| Crystal | Symmetry | Case | Functional | Result |
|---|---|---|---|---|
| CdZn2S3 (cadmium zinc sulfide) | P3m1, trigonal | neutral Zn vacancy (site 1 of 4), 36-atom cell | DFT-PBE | mean outward shift of the defect site's first shell of neighbours -0.004 Å; largest shift of a host atom 0.213 Å |
| InGa3N4 (indium gallium nitride) | Cm, monoclinic | (010) face, 8.2 Å film | DFT-PBEsol | surface energy 1.62 J/m2 |